Computed values

| Formula | System | Method | Result |
|---|---|---|---|
| fluorinated wurtzite ZnO(0001), with 5.6 bridging F per nm² | recoil ejection of O from the surface, O atom 1.69 Å below the topmost atom, with 4 O-Zn bonds to the surface, 8.959 eV recoil along the outward surface normal, 1.08 nm² cell, 0 K, single trajectory | r²SCAN molecular dynamics | kinetic energy of the O along the normal (at 5.26 fs) 8.28 eV; kinetic energy of the O along the normal (at 10.82 fs) 7.03 eV; kinetic energy of the O along the normal (at 15.9 fs) 5.50 eV; kinetic energy of the O along the normal (at 23.02 fs) 3.36 eV; kinetic energy of the O along the normal (at 32.09 fs) 1.81 eV; kinetic energy of the O along the normal (at 43.14 fs) 1.27 eV |
| O/Al(100) at a coverage of 3.1 atoms/nm² | recoil ejection of O from the surface, outermost surface O, 3-fold coordinated to Al, one run after a 10.07 eV kick straight out along the normal, lateral cell area 1.27 nm², 0 K | r²SCAN molecular dynamics | kinetic energy of the O along the normal (at 4.98 fs) 8.89 eV; kinetic energy of the O along the normal (at 10.54 fs) 6.30 eV; kinetic energy of the O along the normal (at 16.14 fs) 4.18 eV; kinetic energy of the O along the normal (at 24.48 fs) 2.76 eV; kinetic energy of the O along the normal (at 34.44 fs) 1.97 eV; kinetic energy of the O along the normal (at 44.01 fs) 1.52 eV |